DFT results

| Formula | Space group | System | Method | Remark | ⟨vF⟩ [×10⁵ m/s] |
|---|---|---|---|---|---|
| yttrium iridium boride (YIr3B2) | P6/mmm, hexagonal | r²SCAN geometry | r2SCAN meta-GGA | - | 6.14 |
| LiIrGa2 | Fm-3m | r2SCAN structure | HSE06 hybrid DFT | - | 11.0 |
| tantalum nitride (Ta5N6) | P6_3/mcm, hexagonal | r²SCAN geometry | r2SCAN meta-GGA | - | 3.42 |
| rock-salt yttrium monotelluride | Fm-3m, cubic | r²SCAN geometry | HSE06 hybrid DFT | without dispersion, so weakly bound layers or chains may lie too far apart; the lattice has imaginary phonons at 295 K in one or more functionals | 9.31 |